{"compound": "CdO (cadmium oxide)", "space_group": "Fm3̄m, No. 225", "system": "on the lattice of CaO", "method": "LDA", "electronic density of states near the Fermi level (within about 0.2 eV) [states/eV per atom]": 0.251, "mean Fermi speed [10⁵ m/s]": 2.299, "G_Hill [GPa]": 42.47, "Young's modulus (Voigt–Reuss–Hill average) [GPa]": 114.3, "elastic stiffness c11 [GPa]": 168.4, "elastic stiffness c12 [GPa]": 101.4}
{"compound": "PdSi", "space_group": "Pm-3m", "experiment": "PdSi (Pnma): formation enthalpy = -57.8 kJ/mol, or -0.3 eV/atom", "method": "rev-vdW-DF2", "E_f [eV/atom]": -0.25}
{"compound": "Sr₂Sc₂O₅", "space_group": "P4/mmm, No. 123", "system": "-1% uniaxial strain along [100]", "method": "HSE06", "electron band mass [m₀]": 0.75}
{"compound": "Ag5Si", "space_group": "C2/m", "method": "PBEsol", "E_f [eV/atom]": 0.06}
{"compound": "Ti₂Ta₂Nb₂C₃", "space_group": "C2/m, No. 12", "method": "rSCAN", "computed VBM–CBM gap [eV]": 0.00}
{"compound": "SnZnSe₂", "space_group": "P3m1, No. 156", "method": "PET-OMAD-S+D3(BJ) (machine-learned potential)", "K0 [GPa]": 34}
{"compound": "Y₂ZrIr₃", "space_group": "P4/mmm, No. 123", "method": "LDA", "E_f [eV/atom]": -0.84}
{"compound": "In₂S₂Te", "space_group": "R3m, No. 160", "system": "-2.25% uniaxial strain along [0001]", "method": "r²SCAN+D3(BJ)", "unit cell dimension a [Å]": 3.928, "unit-cell edge length c [Å]": 27.85, "calculated density [g cm⁻³]": 5.638, "average nearest-neighbour interatomic distance [Å]": 2.712, "smallest first-neighbour distance of tellurium [Å]": 2.816, "maximum first-shell Te–neighbour separation r_max [Å]": 2.816}